NiCoF4 [Cmmm]; PBE (remark: doubtful); density of states within about 0.4 eV of the Fermi level: 0.513 states/eV per atom